Computed values

MoSi2 (I4/mmm), dissolved Na, rich limits set by the pure elements or spontaneous vacancies, ignoring other compounds
functional: r²SCAN
remark: this method missed its lab check; may not be converged with the cell's size; this route is in doubt
activation energy for Si-vacancy-mediated diffusion at equilibrium under Mo-rich conditions, referenced to the most stable site: 2.77 eV
equilibrium activation energy Q for diffusion via Si vacancies in the Si-rich limit, measured from its lowest-energy site: 3.47 eV

amorphous mixed oxide of indium, gallium and zinc in the atomic proportions 1:4:1, O atom (bonded to 4 Ga; 2.84 Å from the defect) at interstitial H (charge -1; as a hydroxyl; nearest metals Ga at 2.6 Å, In at 2.7 Å, In at 2.8 Å, In at 2.9 Å and Zn at 2.9 Å)
functional: LAK on r²SCAN geometries
remark: such values missed their lab check; a learned potential made the glass; metals trap two of the electrons, and in HSE06 such forms are almost never as stable as charge +1; includes a lasting rearrangement of the glass
oxygen-17 quadrupolar coupling C_Q: 4.06 MHz

hexafluorobutadiene adsorbed on fluorinated monoclinic HfO2(001), with 7.6 bridging F per nm², coverage 0.95 per nm², intact
functional: r²SCAN+rVV10
remark: one of several forms of this termination; the surface is metastable, as it has a lower form; at best metastable, as a reacted form is lower in r2SCAN+rVV10
closest bonding distance of adsorbate C to surface Hf: 2.42 Å
closest bonding distance of adsorbate F to surface Hf: 2.35 Å
closest bonding distance of adsorbate C to surface O: 1.35 Å
largest adsorption-induced change in C-F bond length: 0.167 Å
maximum adsorption-induced C–C bond length change: 0.163 Å

tetragonal PbTiO3 (P4mm), As on Ti's site
functional: DD-RSH-CAM
As–O nearest-neighbour bond length for charge +1: 1.68 Å
off-center displacement of As (charge state +1): 0.01 Å
As–O nearest-neighbour bond length for charge -1: 1.73 Å
off-center displacement of As (charge state -1): 0.29 Å

bare a-Al$_{2}$O$_{3}$ surface, Cl atom (in Cl3Hf; bonded to Hf; Cl-Hf 2.30 Å) of reacted HfCl4 (split into Cl3Hf (on Al and O) and Cl (on Al)), coverage 0.90 per nm²
functional: PBEsol ΔSCF on r²SCAN+rVV10 geometries
remark: not checked against measurements; one small patch, and a learned potential made the glass; other products may be lower
Cl 2p3/2 core-level shift with respect to Hf-bound Cl in gaseous HfCl$_{4}$: -0.73 eV

amorphous In-Ga-Zn oxide (In:Ga:Zn = 10:1:1), O atom (bonded to 2 In, 1 Ga and 1 Zn; 2.52 Å from the defect) at interstitial H (charge -1; as a hydroxyl; nearest metals Zn at 2.3 Å, Ga at 2.4 Å, In at 2.6 Å, In at 2.6 Å and In at 2.9 Å)
functional: r²SCAN
remark: not checked against measurements; a learned potential made the glass; it may ionize in a larger cell; metals trap two of the electrons, and in HSE06 such forms are almost never as stable as charge +1; includes a lasting rearrangement of the glass; without the cell's charged background, about 0.2 eV higher per unit of positive charge; with the core hole its sign may differ
initial-state O 1s core-level shift (CLS) from the mean O binding energy in the defect-free film: -0.26 eV
O 1s binding energy shift in the initial-state approximation, relative to the same atom without the defect: 0.04 eV

rhombohedral TiBaO$_{3}$ (R3m, rhombohedral), Sr$_{\mathrm{Ti}}$ center
functional: HSE06
PL band width W(300 K) for electron capture by the -1 state: 0.75 eV

a single Ru adatom on one layer of pseudomorphic Pd on Cu(100)
functional: transition-state theory on RPBE with r²SCAN+rVV10's prefactor
remark: not checked against measurements; the adatom is metastable, as it's lower once it enters or rearranges the surface; the adatom is partly embedded, or the surface buckles under it; probably depends on the cell's size; the added element's arrangement is assumed; the prefactor is assumed, and may be tenfold off
single-path rate of place exchange between adatom and surface atom at 25 °C: 0.84 s⁻¹
single-path rate of place exchange between adatom and surface atom at 100 °C: 290 s⁻¹
single-path rate of place exchange between adatom and surface atom at 250 °C: 230000 s⁻¹
single-path rate of place exchange between adatom and surface atom at 400 °C: 9e+06 s⁻¹

hydroxylated α-cristobalite SiO$_{2}$(101) (4.9 OH/nm², single silanols), etch step (*O)3Hf(OH) + HCl(g) → (*O)3HfCl + H2O(g) (HCl replacing OH; Hf in place of the reacting Si atom), 1.63 nm² cell
functional: r²SCAN+rVV10
remark: this method missed its lab check on barriers; a higher saddle may lie on the way; the saddle covers only a later part of the step; the saddle covers only part of the step
reverse barrier from the adsorbed products: 0.11 eV

bare W(110), reaction MoCl5 → MoCl4* + Cl* at a full inhibitor layer of tris(dimethylamino)(methyl)silane (bound by SiMe(NMe2)3 → SiC5H15N2* + C2H6N*; 1.3 per nm²), less one molecule per cell,, 1.48 nm² cell, gas at 10 Pa
functional: transition-state theory on optB88-vdW//r²SCAN+rVV10
remark: not checked against measurements; with estimated vibrations
Arrhenius activation energy of the surface reaction starting from the adsorbed state at 400 °C: 0.60 eV
log10(k/s⁻¹) from the adsorbed state at 400 °C: 8.7
base-10 logarithm of the per-site forward rate in s⁻¹ at 400 °C, assuming no reverse reaction: 4.1

V_O defect in the interface region of SiO$_{2}$ on Si(001), 5.4 Å into the amorphous SiO2 from interface 2, at a site bonded to 2 Si
functional: HSE06
remark: one site in one model
net spin moment, q = 0: 0.00 μ_B
shortest distance between Si atoms on opposite sides of the vacancy, charge state 0: 2.32 Å

dissociation of adsorbed Si$_{3}$H$_{8}$ into adsorbed SiH$_{3}$SiH$_{2}$SiH$_{2}$ and an adsorbed H atom on Si-terminated MnP-type RhSi(011) (axes b < a < c)
functional: r²SCAN+rVV10//rev-vdW-DF2
remark: the same calculation in rev-vdW-DF2 missed its lab check; it probably has a faster way to split; no saddle, as the path falls straight to the products
forward barrier on the proposed reaction coordinate, measured from the adsorbed reactant: 0.17 eV
barrier along the proposed path, relative to the gas-phase reactant: -1.17 eV

3C-SiC, W$_{\mathrm{Si}}$ center, charge +2, no free-carrier scattering, 1e20 defects/cm³
functional: r²SCAN + T-matrix and Boltzmann transport
remark: this method missed its lab check on dopants that give free carriers; the defect's scattering is probably a little low
suppression of the phonon thermal conductivity at 300 K: 69 %
additional thermal resistivity at 300 K: 4.4 m K/kW

Ir(SiH$_{3}$)(g) dissociating to Ir(g) and SiH$_{3}$(g)
functional: PBE0-D3(BJ)//ωB97X-D3(BJ)
remark: not checked against measurements
BDE at 0 K: 3.02 eV

Si$_{2}$H$_{6}$ on the Ge(100)-(2×1):Cl surface, one Cl on every dimer atom, coverage 0.78 per nm², intact
functional: r²SCAN+rVV10
remark: at best metastable, as a reacted form is lower in r2SCAN+rVV10
surface deformation energy: 0.00 eV
molecular deformation energy on adsorption: 0.00 eV
interaction energy between the distorted adsorbate and distorted surface: -0.23 eV
adsorption energy contribution from nonlocal vdW correlation: -0.16 eV

scission of PtCl(CO)* into Pt(CO)* and Cl* on the (011) face of PtSi terminated by Si (axes b < a < c)
functional: rev-vdW-DF2
remark: this method missed its lab check
E$_{a}$ from the adsorbed reactant: 0.07 eV